[rev-vdW-DF2] CH3CH(CH3)NCHCH adspecies on the Al termination of NiAl(100): net Bader charge of the adsorbate = -1.65 e, ΔWF on adsorption, 1.0 nm² per adsorbate = -0.72 eV, upper end of the adsorbate's harmonic vibrational spectrum = 3012 cm^-1
[HSE06 ΔSCF on r2SCAN geometries] a-InGaZnO (In:Ga:Zn = 1:3:6), O atom (of those within 4 Å) whose 1s level changes most at interstitial H (charge -1) (remark: not checked against measurements; a learned potential made the glass; without the cell's charged background, about 0.2 eV higher per unit of positive charge; some sites include a lasting rearrangement of the glass; most sites probably have a lower form): average O 1s binding energy shift of the 3 O atoms coordinated by 1 In, 1 Ga and 1 Zn, with respect to the O average in the defect-free film = -0.47 eV, site-averaged O 1s CLS in 4-fold zinc coordination (3 sites, site BE minus mean O BE in the defect-free film) = -0.69 eV
[r2SCAN+rVV10] half a monolayer of O in threefold-hollow sites on Mo(110), 2×1, band of the twist of NH2 bonded to Mo and N (mixed with the rock of NH2 bonded to Mo and N; one mode per cell) at the reacting site after the step N2H4 → NHNH2* + H* (N2H4 dissociates at a bond to H), cell covering 1.1 square nanometres (remark: not checked against measurements; the product may have lower forms): per-cell infrared absorption intensity for light polarized normal to the surface = 0.0 km/mol
[PBEsol + non-self-consistent spin-orbit coupling on rescaled r2SCAN geometries] Al3Hf (I4/mmm, no. 139), freestanding 0.81-nm-thick (101)-oriented thin film, D0₂₂ phase, N = 9 layers, Al-terminated both sides, cut at 0.90 Å above the next Al layer, 300 K, j ∥ [010] (remark: not checked against measurements; partly reconstructed from the ideal cut): conductance per unit width in the ballistic limit (Fermi energy shifted by -0.2 eV) = 5.17 G₀/nm, conductance per unit width in the ballistic limit (Fermi energy shifted by -0.1 eV) = 4.01 G₀/nm, conductance per unit width in the ballistic limit (Fermi energy shifted by +0.1 eV) = 3.55 G₀/nm, conductance per unit width in the ballistic limit (Fermi energy shifted by +0.2 eV) = 3.93 G₀/nm